First-principles data

Crystal	System	Method	Remark	Mean initial-state O 1s binding-energy shift (relative to the same atoms without the defect) [eV]
amorphous InGaZnO4 (cooled at 3 K/ps)	12 O atoms (those within 4 Å of the defect) at interstitial H (charge -1; as H on metal; nearest metals Ga at 1.6 Å, Zn at 1.8 Å, Zn at 2.5 Å, Ga at 2.6 Å and Zn at 2.7 Å)	r2SCAN meta-GGA	not checked against measurements; a learned potential made the glass; usually not the lowest form at this charge; without the cell's charged background, about 0.2 eV higher per unit of positive charge	-0.13